V3Si5C8 (space group P3m1) by MACE-MPA-0 (machine-learned potential) => GH 86.94 GPa, modulus of elasticity (Hill average) 224.7 GPa, single-crystal elastic constant C11 330.2 GPa, single-crystal elastic constant C12 128.9 GPa, single-crystal elastic constant C13 107.1 GPa, single-crystal elastic constant C33 284.9 GPa
Sn2Ni (space group I4/mcm) by MACE-MPA-0 (machine-learned potential) => GH 32.91 GPa, modulus of elasticity (Hill average) 88.13 GPa, single-crystal elastic constant C11 155.9 GPa, single-crystal elastic constant C12 61.96 GPa, single-crystal elastic constant C13 63.74 GPa, single-crystal elastic constant C33 132.0 GPa